Within GGA-PBEsol, HfZrTi2O8 [C222] (under uniaxial strain of -1% in the [010] direction) is found to have a unit cell dimension a of 5.508 angstrom, a b-axis length of 9.984 angstrom, a unit-cell edge length c of 5.508 angstrom, a crystallographic density Dx of 5.410 g/cc, an average nearest-neighbor distance ⟨dNN⟩ of 1.976 angstrom and a minimum first-shell coordination distance d_min of O of 1.959 angstrom. SnPtS2Se2 [Pm] (at 4 GPa) was studied in LDA, where its computed band-gap energy equals 0.00 eV. Within r²SCAN, NbTi3O8 [P2/m] (+2% biaxial strain parallel to (010)) is found to have an E_strain of 9.533 meV atom⁻¹ and an average in-plane stress (tensile positive) of 7.319 GPa. W [Im-3m] was studied in r²SCAN, where its K0 equals 320 GPa. Experimentally, it has a bulk modulus of 311 GPa (bcc, single crystal, 300 K, adiabatic). ScMoC2 [P6_3/mmc] (same cell size and shape as ScCrC2) was studied in GGA-PBEsol, where its average nearest-neighbor distance ⟨dNN⟩ equals 2.066 angstrom and its ⟨d⟩ from the Mo site to its 6 NNs equals 2.100 angstrom. Within r²SCAN, WCrCN [I-4m2] is found to have a magnetic moment of 0.62 μB/atom. Within HSE06@PBE, SnBr2 [Pnma] is found to have a computed minimum direct band gap of 3.093 eV. As measured, it has a band gap of 3.4 eV. Within GGA-PBEsol, hexagonal GdCu5 ([11-20] axis strained by +2%, remaining dimensions unchanged) is found to have a magnetic moment of 1.20 μB/atom. SiC [P6_3/mmc] was studied in GGA-PBEsol, where its density of states N(E) averaged over approximately EF ± 0.2 eV equals 0.114 states/eV per atom and its ΔE (vs. P3m1 phase) equals 711.7 meV atom⁻¹. CuAu-ordered GaAlAs2 [P-4m2] was studied in GW (G₀W₀@PBE), where its computed minimum direct band gap equals 1.351 eV. Within GW (G₀W₀@PBE), KLiTa2O6 [Pmm2] is found to have a computed minimum direct band gap of 3.669 eV. TiNiGe2 [Pmn2_1] was studied in LDA, where its V/N equals 13.9 A^3/atom. Within WC, CoAg [R-3m] is found to have a magnetic moment of 0.89 μB/atom. YScIn2O6 [P-3m1] was studied in GGA-PBE, where its conduction-band effective mass equals 0.33 m₀. HfTaNbZrO8 [Cmm2] (under uniaxial strain of +1% in the [100] direction) was studied in r²SCAN, where its E_strain equals 1.349 meV atom⁻¹ and its applied uniaxial stress (σ > 0 for tension) equals 3.810 GPa. Within PET-MAD-S 1.6 (machine-learned potential), WC-type NbN (-1% biaxial strain parallel to (0001)) is found to have an E_strain of 3.929 meV atom⁻¹ and an average in-plane stress (tensile positive) of -5.809 GPa.